Relaxed structures from a DFT study of Al on Sn's site in Zn2SnO4 (P4122)

They can include metastable forms and reference structures, such as a clean host or a free molecule. Learned potentials proposed many of the starting structures, and made any amorphous part.

A periodic cell (AlO160Sn39Zn80, atomic moments summing to 0.9 μB), relaxed in r2SCAN with forces of up to 0.10 eV/Å left:
280
Lattice="6.133 12.266 -8.6148 6.133 12.266 8.6148 12.266 -6.133 -8.6148" pbc="T T T"
Zn 17.026 6.135 -15.072
O 18.34 7.697 -15.117
O 16.826 3.209 -13.011
O 16.831 6.073 -12.976
O 16.818 9.338 -13.001
Sn 15.331 4.697 -12.924
O 13.83 6.073 -12.873
O 19.977 9.331 -12.85
Zn 18.399 10.891 -12.924
O 13.839 9.338 -12.838
Zn 16.842 7.689 -11.845
O 15.191 4.554 -10.853
O 15.184 10.692 -10.851
Zn 13.644 -0.01 -10.765
Sn 13.7 3.061 -10.77
O 12.326 4.563 -10.824
Zn 13.643 6.131 -10.769
Sn 13.691 9.2 -10.766
Sn 19.831 9.191 -10.776
O 12.315 10.702 -10.811
O 18.456 10.697 -10.824
Zn 19.774 12.263 -10.769
Sn 13.757 -3.091 -10.72
O 12.327 1.56 -10.715
O 15.197 1.578 -10.685
O 12.323 7.697 -10.714
O 15.19 7.714 -10.685
O 18.455 7.695 -10.713
O 18.455 13.834 -10.714
O 21.327 13.842 -10.684
Zn 10.702 4.582 -9.7
Zn 16.841 4.574 -9.696
Zn 16.836 10.707 -9.699
Zn 10.702 10.774 -9.668
O 13.835 0.048 -8.664
O 13.846 2.92 -8.698
O 13.829 6.192 -8.668
O 7.713 9.083 -8.692
O 13.841 9.063 -8.694
O 13.774 12.341 -8.666
O 19.953 12.326 -8.666
O 19.969 15.19 -8.697
Zn 12.355 -4.731 -8.576
O 10.703 0.055 -8.563
Zn 12.272 1.37 -8.613
Sn 15.339 1.423 -8.616
O 10.696 6.201 -8.565
O 16.832 6.189 -8.56
Zn 12.262 7.515 -8.615
Zn 18.4 7.507 -8.612
Sn 9.198 7.581 -8.617
Sn 15.333 7.565 -8.615
O 16.808 12.322 -8.56
O 7.839 12.431 -8.615
O 10.564 12.432 -8.608
Zn 18.383 13.643 -8.62
Zn 12.181 13.673 -8.646
Sn 15.302 13.691 -8.607
Sn 21.46 13.696 -8.614
O 10.689 2.93 -8.535
O 10.685 9.084 -8.535
O 16.82 9.062 -8.532
O 16.795 15.191 -8.534
Zn 13.823 -1.597 -7.555
Zn 7.703 10.775 -7.56
Zn 7.683 4.574 -7.543
Zn 13.825 4.57 -7.542
Zn 13.805 10.716 -7.535
Zn 19.951 10.7 -7.541
Zn 19.954 16.837 -7.541
O 9.305 13.838 -6.674
O 9.346 -4.554 -6.552
Sn 10.836 -3.067 -6.455
Zn 10.891 -0.001 -6.462
O 9.341 1.577 -6.549
O 12.206 1.569 -6.514
O 15.476 1.58 -6.544
Sn 10.832 3.07 -6.465
Zn 10.889 6.139 -6.464
Zn 17.026 6.132 -6.458
O 6.071 7.697 -6.517
O 9.342 7.715 -6.545
O 12.207 7.709 -6.516
O 15.474 7.708 -6.545
O 18.343 7.699 -6.509
Sn 4.707 9.204 -6.467
Sn 10.833 9.207 -6.465
Sn 16.965 9.197 -6.46
Zn 10.781 12.286 -6.518
Zn 17.02 12.262 -6.456
O 12.171 13.824 -6.542
O 15.453 13.841 -6.542
O 18.329 13.832 -6.52
O 21.603 13.848 -6.545
Sn 10.773 15.309 -6.502
Sn 16.952 15.332 -6.463
Zn 17.02 18.398 -6.462
O 9.337 -1.584 -6.38
O 12.208 -1.567 -6.408
O 9.336 4.557 -6.38
O 12.206 4.572 -6.409
O 15.474 4.553 -6.375
O 6.084 10.705 -6.42
O 9.329 10.684 -6.377
O 12.174 10.735 -6.428
O 15.464 10.687 -6.377
O 18.339 10.696 -6.401
O 12.174 16.804 -6.428
O 15.459 16.819 -6.384
O 18.334 16.829 -6.413
O 21.608 16.824 -6.382
Zn 7.692 1.554 -5.394
Zn 13.829 1.554 -5.392
Zn 7.693 7.689 -5.393
Zn 13.83 7.688 -5.389
Zn 7.743 13.818 -5.438
Zn 13.778 13.819 -5.405
Zn 19.954 13.814 -5.39
Zn 19.963 19.954 -5.393
O 10.696 -0.058 -4.36
O 4.549 3.198 -4.379
O 10.689 3.209 -4.391
O 16.828 3.209 -4.383
O 4.564 6.074 -4.362
O 10.701 6.077 -4.361
O 16.841 6.079 -4.354
O 10.691 9.345 -4.393
O 16.825 9.334 -4.385
O 10.689 12.216 -4.38
O 16.842 12.198 -4.355
O 10.671 15.457 -4.415
O 16.816 15.473 -4.393
O 10.7 18.333 -4.36
O 16.827 18.339 -4.363
Zn 6.124 -1.367 -4.302
Sn 9.196 -1.434 -4.31
O 7.697 -0.058 -4.255
O 13.83 -0.057 -4.252
Sn 9.197 4.703 -4.31
Sn 15.341 4.703 -4.305
Zn 6.127 4.757 -4.304
Zn 12.269 4.759 -4.308
O 7.697 6.075 -4.252
O 13.837 6.075 -4.252
Sn 9.196 10.836 -4.306
Sn 15.332 10.834 -4.305
Zn 6.138 10.896 -4.312
Zn 12.26 10.911 -4.326
Zn 18.407 10.862 -4.288
O 7.702 12.214 -4.263
O 13.831 12.211 -4.256
O 19.961 12.201 -4.251
Sn 9.196 16.963 -4.313
Zn 12.254 16.994 -4.326
Sn 15.323 16.965 -4.315
Zn 18.395 17.022 -4.309
O 13.818 18.333 -4.262
O 7.711 3.203 -4.229
O 13.849 3.207 -4.224
O 7.711 9.337 -4.227
O 13.844 9.34 -4.231
O 19.989 9.323 -4.193
O 13.834 15.465 -4.232
O 19.976 15.467 -4.228
Zn 4.519 1.551 -3.177
Zn 10.705 1.561 -3.231
Zn 4.579 7.693 -3.235
Zn 10.718 7.7 -3.236
Zn 16.895 7.689 -3.209
Zn 10.708 13.827 -3.242
Zn 16.844 13.825 -3.237
Zn 10.711 19.954 -3.235
Zn 16.841 19.96 -3.233
Zn 7.503 -0.001 -2.156
Sn 7.559 3.06 -2.162
Sn 13.703 3.065 -2.154
O 9.057 4.548 -2.238
O 2.938 4.567 -2.228
O 6.188 4.561 -2.203
O 12.331 4.568 -2.205
O 15.204 4.555 -2.232
Zn 7.505 6.127 -2.151
Zn 13.655 6.134 -2.154
Sn 7.568 9.197 -2.155
Sn 13.708 9.201 -2.16
O 6.195 10.698 -2.21
O 9.061 10.688 -2.238
O 12.329 10.698 -2.213
O 15.204 10.686 -2.235
O 18.489 10.67 -2.186
Zn 7.511 12.267 -2.157
Zn 13.643 12.264 -2.155
Sn 13.695 15.329 -2.158
O 9.056 16.818 -2.241
O 12.321 16.828 -2.213
O 15.188 16.821 -2.243
Zn 13.635 18.398 -2.159
O 6.188 1.559 -2.108
O 9.052 1.576 -2.065
O 6.194 7.696 -2.099
O 9.066 7.709 -2.073
O 12.336 7.698 -2.098
O 15.214 7.712 -2.075
O 18.496 7.686 -2.066
O 9.062 13.841 -2.073
O 12.322 13.829 -2.103
O 15.194 13.845 -2.075
O 12.325 19.973 -2.097
O 15.191 19.977 -2.072
Sn 13.702 21.469 -2.149
O 2.964 1.573 -1.934
Zn 4.571 4.532 -1.055
Zn 10.705 4.574 -1.085
Zn 16.862 4.584 -1.077
Zn 10.709 10.712 -1.084
Zn 16.859 10.703 -1.079
Zn 10.702 16.84 -1.083
O 7.67 2.911 -0.084
O 7.704 6.186 -0.052
O 13.86 6.191 -0.055
O 7.713 9.054 -0.084
O 13.865 9.055 -0.087
O 7.698 12.322 -0.054
O 13.833 12.324 -0.055
O 7.707 15.191 -0.087
O 13.844 15.193 -0.086
O 13.831 18.465 -0.054
Al 3.068 1.493 0.003
O 1.662 2.864 -0.042
O 4.474 2.863 0.049
O 10.71 6.19 0.05
Zn 6.134 7.503 0.001
Zn 12.282 7.505 0.003
Sn 9.206 7.563 -0.004
Sn 15.365 7.563 -0.01
Zn 12.264 13.643 0
Sn 9.199 13.698 -0.001
Sn 15.335 13.697 -0.006
Zn 12.264 19.778 0
O 4.572 6.178 0.052
O 16.891 6.21 0.053
O 16.862 9.047 0.084
O 4.561 9.056 0.085
O 10.697 9.059 0.079
O 10.7 12.323 0.054
O 10.686 15.195 0.086
O 10.696 18.457 0.053
O 10.686 21.328 0.079
Zn 7.67 4.566 1.074
Zn 7.688 10.704 1.073
Zn 13.819 10.704 1.07
O 6.074 7.693 2.102
O 9.342 7.709 2.068
O 12.209 7.698 2.097
O 9.335 13.84 2.072
O 12.206 13.83 2.097
O 3.191 4.567 2.232
Zn 4.753 6.125 2.153
Sn 4.708 9.201 2.159
Sn 10.834 9.201 2.151
O 6.08 10.702 2.219
O 9.337 10.686 2.237
O 12.207 10.702 2.209
Zn 10.885 12.268 2.158
Sn 10.828 15.327 2.161
O 9.331 16.815 2.243
O 12.202 16.83 2.211
Zn 10.882 18.396 2.155
Zn 7.694 7.689 3.227
Zn 7.693 13.824 3.244
O 10.691 9.339 4.223
Sn 9.2 10.833 4.306
Zn 6.142 10.909 4.336
O 10.694 12.214 4.264
Sn 9.197 16.961 4.316
O 7.711 9.339 4.394
O 7.712 12.216 4.386
O 6.23 10.734 6.435
O 9.074 10.681 6.378
Zn 7.622 12.284 6.529

A periodic cell (AlO64Sn15Zn32, charge +1), relaxed in HSE06 with forces of up to 0.24 eV/Å left:
112
Lattice="6.133 6.133 -8.6148 6.133 -6.133 -8.6148 -6.133 6.133 -8.6148" pbc="T T T"
Zn 4.766 6.135 -23.713
O 4.555 3.206 -21.631
O 4.569 6.065 -21.614
Zn 6.141 4.759 -21.542
O 7.721 3.194 -21.441
Zn 4.573 7.673 -20.466
O 2.942 4.564 -19.487
Sn 7.583 3.068 -19.394
O 6.216 4.558 -19.438
O 6.189 1.578 -19.27
O 9.07 1.589 -19.282
O 2.924 7.712 -19.293
O 2.956 1.622 -19.162
Zn 4.589 4.564 -18.318
O 7.652 0.117 -17.263
O 1.617 2.866 -17.293
O 7.734 2.966 -17.322
O 1.566 6.184 -17.283
O 1.595 9.04 -17.33
O 10.743 0.118 -17.198
Sn 9.197 1.437 -17.232
Zn 6.192 1.596 -17.199
Al 3.064 1.706 -17.231
O 4.513 2.866 -17.167
O 4.564 6.182 -17.179
Sn 3.066 7.539 -17.229
Zn 1.541 4.566 -16.144
Zn 1.611 10.566 -16.064
O 3.175 1.624 -15.3
O 5.991 1.535 -15.182
O -0.059 1.578 -15.192
O 9.326 1.589 -15.181
O 3.206 7.712 -15.167
O 5.99 -1.515 -15.083
Zn 4.593 0.034 -15.052
Sn -1.453 3.07 -15.067
Sn 4.639 3.069 -15.081
Zn -1.383 6.146 -15.072
Zn 4.751 6.129 -15.07
O -0.066 7.713 -15.127
Sn -1.438 9.202 -15.08
O -0.052 10.698 -15.058
O 9.34 -1.575 -15
O 6.037 4.537 -15.04
O -0.086 4.559 -15.024
O 3.187 4.566 -14.977
O 3.213 -1.618 -14.926
Zn 7.65 1.54 -14.027
Zn 1.583 1.558 -14.048
Zn 1.557 7.671 -13.995
O 4.58 -2.938 -12.991
O 4.549 -0.065 -12.964
O -1.591 3.194 -13.021
O 4.537 3.199 -13.015
O -1.59 6.065 -12.957
O 4.567 6.055 -12.956
Sn 3.076 -1.454 -12.884
Zn 6.129 -1.378 -12.936
Sn 9.206 -1.434 -12.94
O 1.587 -0.067 -12.891
O 7.696 -0.078 -12.892
O 7.683 3.194 -12.857
Sn 3.061 4.697 -12.911
Zn -0.012 4.759 -12.921
Zn 6.133 4.754 -12.911
O 7.728 -2.932 -12.829
O 1.575 3.207 -12.83
O 1.562 6.063 -12.847
Zn 4.562 1.561 -11.835
Zn -1.586 7.69 -11.798
O -3.216 4.516 -10.921
Sn 7.622 -3.068 -10.762
O 2.932 -1.58 -10.846
O 6.227 -1.598 -10.807
Zn 1.38 0.013 -10.775
Zn 7.512 -0.004 -10.777
Sn 1.434 3.069 -10.767
Sn 7.561 3.056 -10.786
O 0.049 4.565 -10.79
O 2.923 4.558 -10.849
O 6.272 4.617 -10.765
O 6.27 -4.599 -10.665
O 0.063 1.58 -10.72
O 2.92 1.591 -10.673
O 6.197 1.571 -10.722
Zn 1.364 6.135 -10.748
Zn -1.614 4.434 -9.784
Zn 4.588 -1.517 -9.697
Zn 4.601 4.596 -9.696
O 1.573 0.09 -8.668
O 1.577 2.947 -8.705
Zn 6.071 -4.537 -8.648
O 4.557 0.089 -8.564
Zn -0.004 1.38 -8.618
Zn 6.133 1.38 -8.614
Sn 3.066 1.463 -8.614
O -3.819 6.037 -8.603
O -2.317 6.038 -8.63
O 4.529 -3.168 -8.524
O -1.597 2.908 -8.518
O 4.554 2.948 -8.528
Zn 1.543 -1.516 -7.536
Zn 1.528 4.595 -7.537
O 3.21 1.59 -6.557
O -0.067 1.572 -6.509
O 3.198 -1.58 -6.387
Sn -1.432 3.055 -6.448
Zn 1.568 1.562 -5.395
Sn 3.054 -1.454 -4.349
O 1.581 -0.065 -4.268
Zn -1.519 1.54 -3.206
Zn 1.536 0.034 -2.18

A periodic cell (AlO64Sn15Zn32, net moment 1 μB), relaxed in HSE06 with forces of up to 0.16 eV/Å left:
112
Lattice="6.133 6.133 -8.6148 6.133 -6.133 -8.6148 -6.133 6.133 -8.6148" pbc="T T T"
Zn 4.747 6.13 -23.696
O 4.543 3.198 -21.631
O 4.562 6.055 -21.598
Zn 6.136 4.748 -21.538
O 7.721 3.195 -21.438
Zn 4.576 7.679 -20.467
O 2.941 4.563 -19.481
Sn 7.579 3.061 -19.384
O 6.21 4.552 -19.43
O 6.201 1.566 -19.317
O 9.072 1.579 -19.287
O 2.929 7.721 -19.292
O 2.96 1.605 -19.177
Zn 4.577 4.547 -18.293
O 7.666 0.094 -17.275
O 1.652 2.869 -17.295
O 7.715 2.928 -17.326
O 1.571 6.202 -17.28
O 1.593 9.074 -17.327
O 1.816 0.121 -17.227
O 4.316 0.122 -17.238
O 10.732 0.094 -17.19
Zn 0.055 1.448 -17.218
Zn 6.076 1.447 -17.248
Sn 9.198 1.434 -17.232
Al 3.066 1.567 -17.232
O 4.48 2.87 -17.171
O 4.56 6.202 -17.185
Zn 0.003 7.517 -17.23
Sn 3.066 7.568 -17.233
Zn 1.555 4.547 -16.171
Zn 7.672 4.583 -16.158
O 3.172 1.606 -15.288
O 6.017 1.552 -15.17
O 9.326 1.579 -15.178
O 3.203 7.721 -15.173
O 6.019 -1.544 -15.05
Zn 4.628 0.024 -15.11
O -0.069 1.566 -15.149
Sn -1.448 3.06 -15.08
Sn 4.641 3.056 -15.115
Zn -1.384 6.134 -15.076
Zn 4.747 6.128 -15.079
O -0.071 7.706 -15.128
Sn -1.438 9.197 -15.076
O 3.2 -1.601 -14.966
O 9.332 -1.59 -14.991
O 6.036 4.537 -15.044
O -0.079 4.551 -15.034
O 3.191 4.563 -14.984
O -0.065 10.693 -15.042
Zn 1.598 1.546 -14.053
Zn 7.648 1.543 -14.024
Zn 1.556 7.679 -13.998
O 4.56 -2.936 -13.009
O 4.553 -0.075 -12.978
O -1.589 3.196 -13.026
O 4.536 3.195 -13.036
O -1.583 6.056 -12.966
O 4.567 6.055 -12.966
Sn 3.072 -1.451 -12.906
Zn 6.13 -1.386 -12.926
Sn 9.198 -1.44 -12.926
O 1.581 -0.077 -12.884
O 7.699 -0.078 -12.884
Zn -0.003 4.748 -12.926
Sn 3.067 4.694 -12.924
Zn 6.135 4.746 -12.924
O 1.57 6.056 -12.867
O 7.728 -2.938 -12.815
O 1.589 3.199 -12.834
O 7.704 3.196 -12.841
Zn 4.574 1.554 -11.856
Zn -1.599 7.679 -11.797
O 2.934 -1.592 -10.854
O -3.201 4.533 -10.884
O 2.932 4.543 -10.86
O 6.229 -1.597 -10.805
Zn 1.382 0.001 -10.774
Zn 7.518 -0.005 -10.771
Sn 1.436 3.063 -10.773
Sn 7.571 3.06 -10.776
O 0.064 4.56 -10.808
O 6.246 4.59 -10.799
Zn 1.385 6.13 -10.769
O 6.248 -4.581 -10.681
Sn 7.625 -3.078 -10.737
O 0.07 1.572 -10.722
O 2.928 1.587 -10.677
O 6.202 1.573 -10.722
Zn 4.593 -1.55 -9.692
Zn -1.581 4.587 -9.703
Zn 4.6 4.585 -9.696
O 1.572 0.078 -8.667
O 1.584 2.934 -8.712
O 4.56 0.078 -8.568
Zn -0.004 1.384 -8.62
Sn 3.066 1.443 -8.617
O 4.551 -3.205 -8.525
O -1.594 2.941 -8.524
O 4.548 2.934 -8.523
Zn -4.553 4.586 -7.531
Zn 1.531 4.586 -7.539
O 3.205 1.587 -6.558
O -0.071 1.573 -6.512
Sn -1.439 3.06 -6.459
O 3.198 -1.592 -6.381
Zn 1.558 1.554 -5.38
Sn 3.058 -1.451 -4.328
O 1.578 -0.074 -4.257
Zn -1.517 1.543 -3.212
Zn 1.503 0.025 -2.127

A periodic cell (AlO64Sn15Zn32, charge -1), relaxed in HSE06 with forces of up to 0.17 eV/Å left:
112
Lattice="6.133 6.133 -8.6148 6.133 -6.133 -8.6148 -6.133 6.133 -8.6148" pbc="T T T"
Zn 4.743 6.134 -23.696
O 4.549 3.198 -21.628
O 4.556 6.056 -21.591
Zn 6.137 4.754 -21.542
O 7.723 3.204 -21.447
Zn 4.574 7.685 -20.465
O 2.94 4.562 -19.475
O 6.221 1.572 -19.356
Sn 7.581 3.068 -19.385
O 6.211 4.56 -19.433
O 9.076 1.589 -19.293
O 2.926 7.715 -19.293
O 2.961 1.58 -19.184
Zn 4.574 4.525 -18.281
O 7.695 0.084 -17.287
O 1.679 0.151 -17.251
Zn 6.045 1.378 -17.271
O 1.653 2.88 -17.294
O 7.72 2.939 -17.331
O 1.573 6.205 -17.275
O 1.586 9.074 -17.324
O 10.703 0.084 -17.178
O 4.452 0.151 -17.214
Zn 0.088 1.379 -17.193
Al 3.066 1.447 -17.233
Sn 9.198 1.447 -17.233
O 4.478 2.88 -17.171
O 4.559 6.205 -17.19
Zn 0.004 7.517 -17.229
Sn 3.066 7.578 -17.232
Zn 1.558 4.526 -16.184
Zn 7.669 4.574 -16.155
O 3.171 1.58 -15.281
Zn 4.664 0.013 -15.161
O 9.323 1.589 -15.173
O 3.206 7.715 -15.171
O -0.089 1.573 -15.108
O 6.036 1.565 -15.144
Sn 4.638 3.04 -15.136
Sn -1.449 3.069 -15.079
Zn -1.387 6.135 -15.072
Zn 4.746 6.121 -15.084
O -0.073 7.705 -15.125
Sn -1.436 9.202 -15.076
O 3.2 -1.599 -14.98
O 9.331 -1.587 -14.982
O 6.033 4.539 -15.046
O -0.079 4.56 -15.032
O 3.191 4.562 -14.991
O -0.069 10.697 -15.039
Zn 1.599 1.551 -14.066
Zn 7.648 1.548 -14.021
Zn 1.557 7.685 -14
O 4.556 -2.935 -13.015
O 4.558 -0.074 -12.984
O -1.592 3.204 -13.017
O 4.534 3.188 -13.044
O -1.581 6.066 -12.963
O 4.562 6.056 -12.972
Sn 9.195 -1.45 -12.916
Sn 3.071 -1.44 -12.926
Zn 6.133 -1.389 -12.92
O 1.58 -0.067 -12.887
O 7.703 -0.077 -12.879
Sn 3.072 4.683 -12.937
Zn 6.132 4.743 -12.93
Zn -0.005 4.754 -12.922
O 1.576 6.055 -12.874
O 7.731 -2.944 -12.805
O 1.584 3.199 -12.834
O 7.708 3.198 -12.835
Zn 4.577 1.554 -11.866
Zn -1.6 7.683 -11.783
O 2.938 -1.58 -10.866
O -3.201 4.534 -10.87
O 2.933 4.545 -10.87
O 6.231 -1.595 -10.805
Zn 1.386 0.002 -10.777
Zn 7.519 -0.013 -10.766
Sn 1.434 3.067 -10.772
Sn 7.57 3.065 -10.77
O 0.068 4.563 -10.812
O 6.22 4.57 -10.812
Zn 1.389 6.134 -10.769
O 6.229 -4.568 -10.706
Sn 7.626 -3.094 -10.714
O 0.071 1.571 -10.725
O 2.929 1.587 -10.678
O 6.203 1.569 -10.724
Zn 4.596 -1.56 -9.695
Zn 4.589 4.594 -9.694
Zn -1.576 4.655 -9.661
O 1.573 0.077 -8.666
O 1.583 2.937 -8.71
O 4.558 0.078 -8.569
Zn -0.005 1.384 -8.621
Sn 3.065 1.449 -8.618
O 4.545 -3.194 -8.518
O -1.587 2.941 -8.526
O 4.549 2.936 -8.524
Zn -4.558 4.655 -7.575
Zn 1.542 4.594 -7.541
O 3.204 1.587 -6.557
O -0.07 1.57 -6.511
Sn -1.438 3.065 -6.465
O 3.194 -1.58 -6.369
O -0.089 4.571 -6.424
Zn 1.556 1.554 -5.369
Sn 3.06 -1.44 -4.309
O 1.574 -0.074 -4.251
Zn -1.516 1.548 -3.215
Zn 1.466 0.012 -2.075

A periodic cell (AlO64Sn15Zn32, net moment 1 μB), relaxed in HSE06 with forces of up to 0.13 eV/Å left:
112
Lattice="6.133 6.133 -8.6148 6.133 -6.133 -8.6148 -6.133 6.133 -8.6148" pbc="T T T"
Zn 4.745 6.13 -23.696
O 4.545 3.199 -21.631
O 4.559 6.054 -21.598
Zn 6.135 4.749 -21.543
O 7.72 3.193 -21.44
Zn 4.576 7.678 -20.47
O 2.939 4.563 -19.48
Sn 7.577 3.06 -19.387
O 6.209 4.55 -19.431
O 6.198 1.565 -19.304
O 9.07 1.579 -19.29
O 2.929 7.722 -19.293
O 2.962 1.609 -19.177
Zn 4.574 4.542 -18.296
O 4.31 0.094 -17.254
O 7.66 0.104 -17.272
O 1.654 2.881 -17.292
O 7.716 2.931 -17.326
O 1.569 6.203 -17.28
O 1.596 9.075 -17.33
O 1.806 0.134 -17.236
O 10.729 0.089 -17.189
Zn 0.079 1.41 -17.208
Sn 9.206 1.435 -17.235
Zn 6.11 1.493 -17.235
Al 3.045 1.568 -17.235
O 4.487 2.855 -17.171
O 4.559 6.197 -17.186
Sn 3.064 7.565 -17.233
Zn 1.551 4.548 -16.173
Zn 7.673 4.586 -16.156
O 3.177 1.594 -15.292
O 6.018 1.552 -15.175
O 9.326 1.581 -15.179
O 3.206 7.723 -15.174
O 6.021 -1.539 -15.051
Zn 4.639 0.03 -15.082
O -0.071 1.565 -15.141
Sn -1.444 3.06 -15.084
Sn 4.635 3.055 -15.116
Zn -1.385 6.137 -15.074
Zn 4.748 6.129 -15.08
O -0.072 7.706 -15.128
Sn -1.436 9.199 -15.076
O 3.204 -1.594 -14.968
O 9.331 -1.589 -14.991
O 6.033 4.534 -15.047
O -0.081 4.555 -15.031
O 3.188 4.561 -14.984
O -0.063 10.695 -15.044
Zn 1.597 1.545 -14.055
Zn 7.653 1.542 -14.025
Zn 1.556 7.678 -14.003
O 4.557 -2.936 -13.009
O 4.554 -0.075 -12.973
O -1.591 3.197 -13.027
O 4.534 3.193 -13.039
O -1.583 6.057 -12.962
O 4.565 6.056 -12.968
Sn 3.07 -1.451 -12.909
Zn 6.132 -1.393 -12.922
Sn 9.195 -1.445 -12.924
O 1.581 -0.076 -12.885
O 7.698 -0.077 -12.885
Zn -0.003 4.747 -12.929
Sn 3.066 4.694 -12.924
Zn 6.135 4.75 -12.921
O 1.569 6.058 -12.866
O 7.724 -2.939 -12.812
O 1.59 3.197 -12.837
O 7.704 3.195 -12.846
Zn 4.575 1.557 -11.853
Zn -1.601 7.681 -11.795
O 2.932 -1.593 -10.856
O -3.196 4.527 -10.885
O 2.932 4.546 -10.859
O 6.227 -1.597 -10.806
Zn 1.381 -0.001 -10.774
Zn 7.517 -0.007 -10.772
Sn 1.442 3.061 -10.777
Sn 7.568 3.062 -10.78
O 0.069 4.556 -10.811
O 6.244 4.589 -10.802
Zn 1.382 6.13 -10.764
O 6.243 -4.581 -10.68
Sn 7.621 -3.083 -10.731
O 0.07 1.573 -10.724
O 2.929 1.585 -10.677
O 6.203 1.571 -10.723
Zn -4.627 6.155 -10.719
Zn 4.593 -1.553 -9.689
Zn -1.574 4.543 -9.73
Zn 4.601 4.584 -9.698
O 1.571 0.078 -8.668
O 1.583 2.936 -8.714
O 4.559 0.078 -8.567
Zn -0.004 1.381 -8.62
Sn 3.065 1.444 -8.617
Zn 6.135 1.387 -8.616
O 4.549 -3.205 -8.525
O -1.591 2.934 -8.526
O 4.548 2.934 -8.524
Zn -4.551 4.612 -7.548
Zn 1.532 4.59 -7.54
O 3.204 1.588 -6.558
O -0.071 1.575 -6.513
Sn -1.436 3.067 -6.46
O 3.198 -1.591 -6.381
Zn 1.558 1.555 -5.377
Sn 3.057 -1.448 -4.329
O 1.578 -0.073 -4.254
Zn -1.513 1.542 -3.211

A periodic cell (AlO64Sn15Zn32, charge +1), relaxed in DD-RSH-CAM:
112
Lattice="6.133 6.133 -8.6148 6.133 -6.133 -8.6148 -6.133 6.133 -8.6148" pbc="T T T"
Zn 4.757 6.136 -23.714
O 4.546 3.21 -21.644
O 4.563 6.046 -21.614
Zn 6.141 4.747 -21.541
O 7.733 3.194 -21.429
Zn 4.58 7.665 -20.468
O 2.945 4.556 -19.498
Sn 7.592 3.07 -19.394
O 6.232 4.553 -19.435
O 6.207 1.588 -19.277
O 9.072 1.601 -19.272
O 2.926 7.722 -19.283
O 2.956 1.627 -19.154
Zn 4.592 4.57 -18.316
O 7.661 0.136 -17.263
O 1.627 2.86 -17.306
O 7.742 2.963 -17.335
O 1.573 6.201 -17.282
O 1.602 9.04 -17.34
O 10.735 0.136 -17.199
Sn 9.198 1.448 -17.231
Zn 6.197 1.615 -17.198
Al 3.065 1.708 -17.231
O 4.503 2.86 -17.156
O 4.557 6.201 -17.18
Sn 3.065 7.549 -17.23
Zn 1.538 4.57 -16.146
Zn 1.612 10.57 -16.067
O 3.174 1.627 -15.308
O 5.975 1.544 -15.182
O -0.077 1.588 -15.185
O 9.324 1.6 -15.19
O 3.204 7.721 -15.178
O 5.979 -1.527 -15.078
Sn -1.462 3.071 -15.067
Sn 4.628 3.066 -15.087
Zn -1.396 6.147 -15.072
Zn 4.738 6.127 -15.071
O -0.083 7.721 -15.126
Sn -1.445 9.205 -15.08
O -0.066 10.691 -15.057
O 9.341 -1.583 -14.989
Zn 4.587 0.034 -15.042
O 6.02 4.527 -15.045
O -0.102 4.554 -15.027
O 3.185 4.556 -14.965
O 3.213 -1.626 -14.919
Zn 7.644 1.535 -14.022
Zn 1.577 1.553 -14.047
Zn 1.549 7.665 -13.993
O 4.57 -2.936 -13.006
O 4.544 -0.084 -12.963
O -1.603 3.194 -13.033
O 4.523 3.199 -13.031
O -1.595 6.045 -12.955
O 4.561 6.037 -12.955
Sn 3.075 -1.461 -12.887
Zn 6.132 -1.395 -12.931
Sn 9.205 -1.442 -12.939
O 1.592 -0.087 -12.891
O 7.702 -0.096 -12.892
Zn -0.011 4.746 -12.921
Sn 3.059 4.692 -12.909
Zn 6.131 4.738 -12.916
O 7.739 -2.934 -12.816
O 1.585 3.21 -12.817
O 7.693 3.197 -12.842
O 1.567 6.046 -12.848
Zn 4.568 1.556 -11.837
Zn -1.58 7.686 -11.8
O 2.933 -1.589 -10.859
O -3.216 4.508 -10.927
O 2.922 4.55 -10.859
Sn 7.634 -3.067 -10.761
O 6.243 -1.606 -10.802
Zn 1.393 0.014 -10.775
Zn 7.525 -0.006 -10.776
Sn 1.441 3.072 -10.767
Sn 7.571 3.055 -10.783
O 0.063 4.558 -10.79
O 6.283 4.606 -10.769
O 6.289 -4.589 -10.665
O 0.08 1.587 -10.721
O 2.919 1.602 -10.664
O 6.215 1.577 -10.724
Zn 1.373 6.136 -10.747
Zn -1.614 4.437 -9.78
Zn 4.591 -1.511 -9.693
Zn 4.606 4.602 -9.692
O 1.579 0.11 -8.667
O 1.587 2.945 -8.718
Zn 6.066 -4.518 -8.649
O 4.551 0.109 -8.565
Zn -0.004 1.392 -8.617
Zn 6.134 1.392 -8.614
Sn 3.065 1.47 -8.615
O -3.805 6.054 -8.602
O -2.331 6.055 -8.63
O 4.521 -3.17 -8.511
O -1.605 2.907 -8.508
O 4.543 2.946 -8.514
Zn 1.539 -1.51 -7.539
Zn 1.524 4.602 -7.541
O 3.211 1.601 -6.568
O -0.085 1.577 -6.508
Sn -1.441 3.054 -6.45
O 3.197 -1.589 -6.373
Zn 1.562 1.556 -5.395
Sn 3.055 -1.461 -4.344
O 1.586 -0.084 -4.269
Zn -1.513 1.535 -3.211
Zn 1.544 0.035 -2.19
